Calculated properties

According to optB88-vdW//rev-vdW-DF2, the reaction Rh(cod)(Cp)* + O* → Rh(cyclo[CCHCHCHCH])(cod)* + OH* on Rh(211) precovered with 7.9 O per nm² (1.78 nm² cell, cod: 1,5-cyclooctadiene) (remark: the same calculation in rev-vdW-DF2 missed its lab check on clean surfaces' barriers; the layer rearranges into a higher form than its reference, and a lower one may exist; the clean surface's cell may differ in width) has an energy of the transition state less that on the clean surface, both relative to the gas of 2.55 eV.
According to LDA, Tb-doped polar orthorhombic Hf0.5Zr0.5O2 (Pca2₁) with Tb on 6.25% of cation sites and charge-compensating vacancies on 1.56% of O sites (fully relaxed, single Hf15Zr15Tb2O63 SQS) has a mean static permittivity (at fixed strain) of 22.9, a static permittivity along the long axis a (at fixed strain) of 20.0, a static permittivity along b (at fixed strain) of 24.5 and a static permittivity along the polar axis c (at fixed strain) of 24.3.
At the DD-r²SCAN level, the calcium–calcium complex (CaLa–CaLa) in rhombohedral perovskite AlLaO3 (most favourable atomic arrangement for each defect charge) (remark: rough, as the host's stress is far from linear; not checked against measurements) shows a pressure coefficient of the transition level's height above the valence band (+1/0) of 12 meV/GPa and a pressure coefficient of the transition level's depth below the conduction band (+1/0) of -20 meV/GPa.
According to RPBE, Ga at the coincidence interface of Cu(111) with β-Si3N4(0001) (one solute atom per 0.50 nm², matched at 9:1 surface cells, rotated by 0°, Si3N4 strained by -0.3% and -0.3%) (remark: the same calculation in r2SCAN missed its lab check; an idealized interface, with no sites tried inside the Si3N4; the fracture surfaces are metastable; the conductor would break within itself first) has a Rice-Wang change in the work of separation per solute atom (negative if embrittling) (solute on the Cu fracture surface) of -0.23 eV.
At the PBEsol level, the band of the bend of NH bonded to two Si (the 3rd highest in wavenumber of 3 such; one mode per cell) at the reacting site after the step N-H* + Si(nPr)Cl3 → N-Si(nPr)Cl2* + HCl on β-phase Si3N4 (0001) surface with areal densities of 6.0 NH2/nm² and 6.0 NH/nm² (cell area 1.5 nm²) (remark: not checked against measurements; the product may have lower forms) shows an infrared intensity (per cell, field normal to the surface) of 0.6 km/mol.
According to r²SCAN on r²SCAN+rVV10 geometries, a C atom (in C4H11N; bonded to 3 C and N) of reacted tBuNH2 (bonded to the surface, from which Cl came loose) on Si(100)-(2×1), with one Cl on each dimer atom (coverage 0.85 per nm²) (remark: other products may be lower) has a Bader charge of C (ground state) of 0.28 e, a Bader charge of C (with the core hole, counting its charge) of -0.76 e and an adsorbate's gain of Bader electrons with the core hole (which overstates the charge transfer) of 0.19.
At the r²SCAN+rVV10 level, 0.8 O per nm² adsorbed on fully Cl-capped Ge(111) (one Cl on every topmost Ge) (1.25 nm² surface cell) (remark: a rebuilt layer, which a real surface needn't reach; from a provisional projection) shows a mean O-Ge ICOHP (added O bonded to 2 Ge) of -7.40 eV and a mean O-Ge bond order ICOBI (added O bonded to 2 Ge) of 0.79.
At the r²SCAN+rVV10 level, one He atom in amorphous Ta3N5 (at one cell's lowest site, centred 2.53 Å from the nearest atom of the undisturbed glass, closest contact He to N 2.57 Å) (remark: not checked against measurements; a learned potential made the glass) shows a solution energy (from the free gas, negative if bound) of 0.26 eV and a zero-point correction to the solution energy of 0.06 eV.
At the RPBE level, a single Co adatom on uncoated RuAl(110) (not reacted with the substrate) (remark: the same calculation in r2SCAN+rVV10 missed its lab check) shows a binding energy against the free atom (positive if bound) of 3.44 eV.
According to RPBE, Mn substituting for Al at the coincidence interface of Al3Sc(111) with Ta-terminated WC-type TaN(0001) (one solute per 0.87 nm² of interface, lattice-matched at 1:4 surface cells with a 0° twist, mismatch strain of -1.6% and -1.6% taken up by TaN) (remark: not checked against measurements; an idealized interface, with no sites tried inside the TaN) has a segregation energy from a substitutional site in bulk Al3Sc (negative if bound) (most stable site) of 0.36 eV.
At the ωB97M-V/SMD//B3LYP-D4 level, the first transition state in the aqueous cleavage of the Ta-O bond of TaO(OH)2-OTaO(OH)2 (a cluster model of Ta2O5) by HO2⁻ (keeping its O-O bond) (3 further explicit waters, etchant at 1 mol/L, a path on which the metal first binds the new group; at this point: Ta-O forms) shows a Ta-O Wiberg bond order (bond to the leaving group) of 0.76.
According to HSE06, an interstitial nitrogen atom (N_i) in MgSe2Zn (No. 115) (chemically ordered alloy) has a distance from the N atom to its nearest neighbour, Se (charge +1) of 1.72 Å, a distance from the N atom to its nearest neighbour, Se (charge 0) of 1.82 Å and a distance from the N atom to its nearest neighbour, Zn (charge -1) of 1.93 Å.